Computed values

With r2SCAN+rVV10, we obtain for monoclinic Li₂In₂SiS₆ (Cc) a formation energy of -1.0 eV/atom.